Simulation summary

Within PBEsol on r2SCAN+rVV10 geometries, a free-standing (-111) slab of monoclinic (P21/c) ZrO2 with 8 cation layers (with 4 × (O replaced by 2 F) on each face per 44 Å² cell) (remark: not checked against measurements) is found to have a specific surface energy (mean of both faces, relative to the crystal and free HF and H2O at 0 K) of -1.02 J/m2, an energy with respect to the bulk monoclinic (P21/c) phase and isolated HF and H2O molecules at 0 K of -177.5 meV per cation, an energy of the exchange reaction between the bare film and HF, evolving H2O, per O replaced by 2 F (negative if exothermic) of -1.458 eV and an absolute difference in E_vac between the top and bottom surfaces of 0.00 eV.
Within one-shot HSE06 on r2SCAN+rVV10 orbitals and geometries, a free-standing (010) slab of nonpolar orthorhombic (Pbcn) HfO2 with 2 cation layers (indexed on a 4.9 × 5.7 × 5.2 Å cell, bare) (remark: not checked against measurements) is found to have a specific surface energy (mean of both faces) of 1.36 J/m2, a ΔE vs. bulk monoclinic (P21/c) of 1146.1 meV per cation and a parent-crystal ΔE vs. bulk monoclinic (P21/c) of 65.4 meV per cation.
Within r2SCAN+rVV10, a free-standing (100) slab of nonpolar orthorhombic (Pbcn) Hf0.5Zr0.5O2 with 5 cation layers (indexed on a 4.9 × 5.7 × 5.2 Å cell, Hf and Zr in alternate planes, bare) (remark: not checked against measurements) is found to have a specific surface energy (mean of both faces) of 2.26 J/m2, a ΔE vs. bulk monoclinic (P21/c) of 967.5 meV per cation, a parent-crystal ΔE vs. bulk monoclinic (P21/c) of 131.9 meV per cation and an absolute difference in E_vac between the top and bottom surfaces of 0.00 eV.